Computed values

[PET-OMat-S (machine-learned potential)] B5P3AsSb [R3m], under +1.8% shear between [1-100] and [0001]: lowest optical phonon frequency at Γ (imaginary shown as negative) = 88.47 1/cm
[DFT-r2SCAN] Mg2Zn5STe6 [R3m]: mean atomic volume = 28.6 Å^3/atom
[DFT (LDA)] SrPdF6 [Fm-3m], under biaxial strain of +2% in the (001) plane: ΔE vs. the undeformed cell = 6.209 meV atom⁻¹, average of the two in-plane principal stresses (tension taken as positive) = 2.864 GPa
[GFN1-xTB (tight binding)] PbTi2O5 [Pmmn], P = 4.5 GPa: calculated energy band gap = 1.44 eV
[DFT-r2SCAN] TiNb5 [Cmmm], at 7.5 GPa: lowest optical phonon frequency at Γ (imaginary shown as negative) = 100.0 1/cm
[DFT-HSE06] BeZnTe2 [Pmc21] (remark: doubtful: it includes the strain energy of another functional's geometry): enthalpy of formation = -0.53 eV atom⁻¹
[DFT-PBEsol] ScZrRu2 [P4/mmm]: C13 = 99.96 GPa, C33 = 326.3 GPa, C44 = 63.85 GPa, free-carrier plasma energy averaged over all directions = 5.812 eV, intraband plasma frequency ω_p (E ∥ ab) = 5.966 eV, unscreened plasma frequency along c = 5.491 eV
[LMBJ] Sc6YGaO12 [R-3]: calculated minimum vertical band gap = 5.827 eV
[PET-OMat-S (machine-learned potential)] Fe6SbSi [P4/mmm]: G_VRH = 74.75 GPa, E_VRH = 196.6 GPa, C11 = 302.8 GPa, C12 = 71.90 GPa, C13 = 155.8 GPa, C33 = 222.8 GPa
[DFT (LDA)] GaAlBP3 [P3m1], at 4 GPa: calculated energy band gap = 0.57 eV
[DFT-r2SCAN] ZnZrRuRh [F-43m]: λ = 0.369, mean free path l_e of conduction electrons at 300 K = 6.646 nm
[rVV10] Li2HfI6 [R-3]: mean atomic volume = 33.9 Å^3/atom
[HSE06+BSE] Sr3SiO5 [I4/mcm]: n at 589 nm including e–h interaction = 1.898; vs measured: Sr3SiO5 (P4/ncc): refractive index = 1.785 (at 589 nm, least principal value)
[rev-vdW-DF2] AuSnSb2 [Cmmm], at 2 GPa: mean carrier speed at the Fermi energy = 9.168 10⁵ m/s
[DFT-HSE06] Rb2HgGeSe4 [I-42m], -1.5% (100) biaxial strain, out-of-plane dimension fixed: calculated minimum vertical band gap = 2.677 eV
[DFT-PBEsol] NiAu2CuSn2 [Immm], under uniaxial strain of +0.75% in the [001] direction: density of electronic states g(E) within roughly 0.2 eV on either side of the Fermi level = 0.426 states/eV per atom, ΔE vs. the undeformed cell = 0.354 meV atom⁻¹, applied uniaxial stress (σ > 0 for tension) = 0.909 GPa